First-principles data

Ge-I, Si_{Ge}–In_{Ge}, at the measured lattice, charge -1, C3v symmetry, local vibrational mode: the 2nd highest of 2, mainly a stretch of In-Si by RPBE -> harmonic wavenumber for a supercell of 64 lattice sites with single-k-point sampling 363 cm-1